Computed values

GGA-PBEsol gives TiSi in Cmmm (at 2.5 GPa) a lowest optical phonon at the zone centre (negative if imaginary) of 162.7 cm⁻¹. GGA-PBE gives Pb2SSe in R-3m (+4.5% biaxial strain in the (0001) plane) a lowest optical phonon at the zone centre (negative if imaginary) of -56.91 cm⁻¹. r²SCAN gives Sc3AlN4 in C2/m (-2.4% biaxial strain in the (001) plane, other dimensions held) a lowest optical phonon at the zone centre (negative if imaginary) of 206.4 cm⁻¹. r²SCAN predicts that NaLuS2 in R-3m (+3.6% shear strain between [1-100] and [11-20]) has a lowest optical phonon at the zone centre (negative if imaginary) of 116.9 cm⁻¹.